rhombohedral Al2C3Zr5 in R-3m, +3% [11-20] uniaxial strain
functional: r²SCAN
lattice constant c: 51.45 Å
density: 5.378 g/cm³
mean distance to the nearest neighbour: 2.434 Å
shortest distance from Zr to its first shell of neighbours: 2.247 Å
longest distance from Zr to its first shell of neighbours: 2.418 Å
mean transverse strain: -0.596 %